At the PBEsol+D3(BJ) level, monoclinic Ga4 S3 Te1 (Cm) shows an electron band mass of 0.19 m_0. At the PBEsol level, monoclinic Cd3 N6 Ta2 Zn1 (C2/m) shows an electron band mass of 0.56 m_0. According to HISS, orthorhombic Ba1 Hf1 S4 Sr1 (Cmmm) (remark: doubtful) has an electron band mass of 0.28 m_0. At the r²SCAN+D3(BJ) level, orthorhombic As3 Ga5 P2 (Imm2) shows an electron band mass of 0.08 m_0.